DFT results

We ran BLYP on Ag2Cr3TaS8 [P2/m, no. 10] (remark: not the ground state) and found that its largest local magnetic moment (spin contribution) is 2.800 μ_B.
When GdCu4Ga [F-43m, no. 216] is calculated with BEEF-vdW, the largest local magnetic moment (spin contribution) is 6.760 μ_B.
We ran HSE06 on copper(I) hexafluoroantimonate [Fm-3m, no. 225] and found that its largest local magnetic moment (spin contribution) is 0.000 μ_B.
We ran r2SCAN on the (110) facet of thulium vanadate [I41/amd, no. 141] (5.0 Å thick layer) and found that its largest local magnetic moment (spin contribution) is 1.934 μ_B.
When the (001) facet of YMoO3 [Pnma, no. 62] (10.4 Å thick layer) is calculated with HISS (remark: not the ground state), the largest local magnetic moment (spin contribution) is 1.964 μ_B.
We ran PBEsol on Na12P4SbSe15 [R3m, no. 160] and found that its largest local magnetic moment (spin contribution) is 0.251 μ_B.
We ran PBEsol+SOC on gadolinium tantalate [P2/c, no. 13] and found that its largest local magnetic moment (spin contribution) is 6.742 μ_B and its magnitude of the largest atomic orbital magnetic moment is 0.015 μ_B.
We ran r2SCAN on the (110) surface of Ba2YOsO6 [Fm-3m] (5.9 Å film) (remark: not the ground state) and found that its largest local magnetic moment (spin contribution) is 1.371 μ_B.
We ran revPBE0 on a neutral vacant antimony site (11-fold site) in Cs2Sb [Pnma, no. 62] (48-site supercell) (remark: doubtful: the result may have an error that comes from the set-up or the analysis) and found that its largest local magnetic moment (spin contribution) is 0.073 μ_B.
When K3FeO2 [P41212, no. 92] is calculated with TASK, the largest local magnetic moment (spin contribution) is 3.001 μ_B.
We ran HSE06 on the (11-20) facet of LiMnIrO6 [P312, no. 149] (5.0 Å thick layer) and found that its largest local magnetic moment (spin contribution) is 1.714 μ_B.
When LaFeAl2O6 [R3, no. 146] is calculated with MS-B86bl (remark: not the ground state), the largest local magnetic moment (spin contribution) is 4.049 μ_B.